First-principles data

crystal & space group & system & functional & remark & segregation energy at the site closest to the fault plane (negative = bound) [eV] & minimum segregation energy among sites near the fault, negative if attractive [eV] \\
\hline
Ru & Fm-3m & S on Ru's site at the intrinsic stacking fault on (111) & PBEsol on rescaled r²SCAN geometries (VASP) & not checked against measurements; the reference site may not be converged; a lower structure may be missing & 0.445 & -0.025 \\